Q: What does HSE06 ΔSCF on r²SCAN+rVV10 geometries give for an N atom (bonded to 2 C and Si, and to Si of the surface; one of 2 alike) of intact adsorbed SiH(NMe2)3 on bare β-Si3N4(0001) (coverage 0.67 per nm²) (remark: not checked against measurements; the surface is metastable, as it has a lower form; at best metastable, as a reacted form is lower)?
A: The N 1s BE shift relative to N coordinated to 2 C and one Si in tris(dimethylamino)silane (TDMAS) vapor is 2.12 eV.